Formula, Method, Shortest adatom–Ru bond length at the global-minimum site [Å], zad − z_top(clean) at the lowest-energy site [Å], Bader charge in the most favourable adsorption site [e], Adatom spin moment magnitude (Hirshfeld) at the preferred adsorption site [μ_B], E(hcp) − E(fcc) [eV]
single Fe atom adsorbed on Ru(0001), r2SCAN+rVV10, 2.42, 1.81, 0.40, 3.42, -0.179